Simulation summary

* orthorhombic Mo4WTa(100) surface (Cmmm), 8.9 Å thick layer: DFT (PBEsol) work function 4.72 eV
* monoclinic In2Ag2Se3Te (C2), Zn atom occupying an In lattice site, 1 of 8 replaced: DFT (LDA) (remark: doubtful: it includes the strain energy of another functional's geometry) substitution energy E_sub 0.37 eV
* C49 titanium disilicide, Cd atom occupying a Si lattice site (12-fold site), 1 of 20 replaced: r2SCAN-L (remark: doubtful: it includes the strain energy of another functional's geometry) substitution energy E_sub 1.45 eV
* tetragonal strontium chromate (SrCrO4) (I41/a), W atom occupying a Cr lattice site, 1 of 4 replaced: hybrid DFT (HSE06) substitution energy E_sub -2.83 eV
* rhombohedral Zn7S2Te5 (R3m), neutral Zn vacancy (site 6 of 7), 42-site supercell: BLYP+D3 (remark: doubtful) M_tot per cell 0.343 μB, maximum site-projected spin moment 0.088 μB
* trigonal magnesium orthosilicate (Mg2SiO4) (P-3m1), Rh atom occupying a Mg lattice site (site 1 of 2), 1 of 12 replaced: HSE12 calculated gap between the highest occupied and lowest unoccupied levels 3.102 eV, M_tot per cell 1 μB, maximum site-projected spin moment 0.852 μB
* trigonal Ga6Cu3La2 (P31m), neutral antisite Cu on the Ga sublattice (3-fold site), pure-element reservoirs, 33-atom supercell: r2SCAN+SOC (remark: doubtful: it includes the strain energy of another functional's geometry) energy of formation 1.01 eV
* cubic GaCoRhMn(110) surface (F-43m), 8.2 Å thick layer: hybrid DFT (HSE06) net magnetic moment μ 1.41 Bohr magnetons per atom
* orthorhombic Sn3Au2Ag2Pd5 (Imm2): PET-MAD-S 1.6 (machine-learned potential) Hill-averaged shear modulus G_H 23.76 GPa, aggregate Young's modulus Y (VRH) 66.46 GPa, highest zone-center phonon frequency of the computed cell 174.1 cm⁻¹, Poisson's ratio (Hill) 0.399, aggregate compressional wave velocity V_P 3.435 km s⁻¹, transverse sound velocity v_t of the polycrystalline aggregate 1.409 km s⁻¹
* hexagonal AlHgZn2Sr2 (P-6m2): DFT (PBEsol) volume 25.6 A^3/atom
* hexagonal SnIn2Ni6Sb(11-20) surface (P-6m2), 4.1 Å thick layer: DFT (LDA) work function 4.62 eV
* tetragonal Pd8Mn (I4/mmm): hybrid DFT (HSE06) calculated VBM–CBM gap 0.00 eV